r2SCAN gives Pt(i) diffusion in titanium disilicide in No. 70 (axes a < b < c) a transition-state platinum magnetic moment of 0.0 μB, a defect relaxation volume in the saddle-point configuration of 25.7 Å^3, a closest Pt-Si contact in the saddle-point configuration of 2.24 angstrom and a closest Pt-Ti contact in the saddle-point configuration of 2.54 angstrom.

r2SCAN gives Pt migration by the vacancy mechanism in NiAl in Pm-3m (on Ni's site, paired with a vacancy of Ni) a transition-state platinum magnetic moment of 0.0 μB, a defect relaxation volume in the saddle-point configuration of 9.1 Å^3 and a closest Pt-Al contact in the saddle-point configuration of 2.29 angstrom.

r2SCAN gives vacancy-mediated Pt diffusion in dititanium nitride in No. 136 (on Ti's site, paired with a vacancy of Ti) a local magnetic moment on Pt in the most stable configuration of 0.0 μB, a ΔV_rel (ground state) of -2.4 Å^3 and a minimum Pt-N distance in the ground state of 2.07 angstrom.